Simulation summary

Formula  Space group  Case  Method  Remark  Result  measured
BaO4Sn3  -  two-dimensional structure  r2SCAN+D3(BJ)  doubtful  ionisation energy 5.64 eV  -
cubic CaZrO3  Pm-3m  -  GW (G0W0 from LDA)  -  calculated smallest valence-to-conduction band gap at the same k-point 5.541 eV  -
As2InPZn3  No. 187  -  PET-OMat-S (machine-learned potential)  -  lowest optical-branch frequency at the BZ center (negative for an imaginary mode) -27.61 1/cm  -
Cd3Cu2MgO6  No. 99  -  rVV10  -  E_form -0.99 eV per atom  -
Co4RuSi10  No. 166  -3% uniaxial strain along [0001]  PET-OMat-S (machine-learned potential)  -  strain energy 6.980 meV per atom; σ_uniaxial (tensile > 0) -5.530 GPa  -
B2CoMnPt2  No. 8  -  PET-OMat-S (machine-learned potential)  -  E_form -0.14 eV per atom  -
TiWN2  P-6m2  at 4 GPa  PET-OMAD-S (machine-learned potential)  -  V/N 9.5 Å^3/atom  -
GeHf  No. 225  -  optB86b-vdW  -  V/N 19.9 Å^3/atom  -
La2ScTiO6  P4/mmm  -  DFT-LDA  -  calculated band gap 0.00 eV  -
BiGa2Sb3Te9  -  two-dimensional structure  GGA-PBEsol  -  calculated smallest valence-to-conduction band gap at the same k-point 0.326 eV  -
Co2GaLiO4  No. 12  -  r2SCAN+SOC  -  calculated band gap 0.00 eV  -
Ag  Fm-3m  -  GFN1-xTB (tight binding)  -  longitudinal wave velocity of the polycrystalline aggregate 3.863 km/s; transverse acoustic velocity v_T in polycrystalline form 1.493 km/s; θ_D^el 189.2 K  longitudinal speed of sound = 3.6 km/s (approximate), transverse speed of sound = 1.59 km/s (from measured elastic properties), Debye temperature = 214 K (from elastic constants, from room-temperature elastic data)
In2AsSb  P-4m2  -  SCAN  -  N(E) within ~0.2 eV of E_F 0.406 states/eV per atom  -
HfNb2CN2  P-3m1  -  MACE-MPA-0 (machine-learned potential)  -  compression modulus 268 GPa  -
CMnNa3O7P  No. 11  +2% uniaxial strain along [001], other dimensions held  GGA-PBEsol  doubtful  reciprocal of the direction-averaged inverse hole effective mass 1.951 mₑ  -
Co4Mn3NaO12  No. 204  -  PBE+U  -  E_form -1.52 eV per atom  -
HgPbSSe  No. 156  -  r2SCAN meta-GGA  doubtful: it includes the strain energy of another functional's geometry  E_form -0.30 eV per atom  -
C54 titanium disilicide  No. 70  -  GGA-PBEsol  without LO-TO splitting  highest phonon wavenumber at q = 0 (without LO–TO splitting) 441 1/cm  -
AlAsInP  No. 156  -  LAK  -  V/N 25.0 Å^3/atom  -
bismuth(III) oxide  No. 164  at 4.5 GPa  GGA-PBE  without LO-TO splitting  highest phonon wavenumber at q = 0 (without LO–TO splitting) 419 1/cm  -
CCu4O6Si  No. 5  -  MACE-MPA-0 (machine-learned potential)  without LO-TO splitting  highest phonon wavenumber at q = 0 (without LO–TO splitting) 1462 1/cm  -
ordered Zn0.75Cd0.25F2  No. 221  -  PET-MAD-S 1.6 (machine-learned potential)  -  V/N 11.0 Å^3/atom  -
AuF6SnTl  No. 156  -  HSE06@PBE  -  calculated smallest valence-to-conduction band gap at the same k-point 3.429 eV  -
AlAs2In2Sb  No. 156  at 1 GPa  PET-MAD-S 1.6 (machine-learned potential)  -  lowest optical-branch frequency at the BZ center (negative for an imaginary mode) 34.74 1/cm  -
AuCsO  No. 63  -  PBE0@PBE  -  calculated smallest valence-to-conduction band gap at the same k-point 3.224 eV  -
zinc-blende TiC  F-43m  -  GFN1-xTB (tight binding)  -  compression modulus 184 GPa  TiC (Fm-3m): bulk modulus = 241 GPa (single crystal, 298 K)
In3AlP3Sb  Amm2  -  r2SCANh  -  calculated band gap 1.02 eV  -
Hg6Se5Te  No. 156  -  GGA-PBE  -  V/N 31.7 Å^3/atom  -
Al4Ni3  No. 12  on the lattice of Ni3Sn4  r2SCAN meta-GGA  -  N(E) within ~0.2 eV of E_F 0.514 states/eV per atom  -
Al2PAs  R3m  -  PBE+D3(BJ)  -  conduction-band effective mass 0.32 mₑ  -
AuNi2Sn  No. 216  -  GGA-PBE  -  calculated band gap 0.00 eV  -
ordered W0.25Mo0.75  No. 10  +1.2% uniaxial strain along [001]  GGA-PBEsol  -  N(E) within ~0.2 eV of E_F 0.569 states/eV per atom; mean Fermi velocity ⟨v_F⟩ 7.131 10⁵ m/s; σ_uniaxial (tensile > 0) 4.128 GPa  -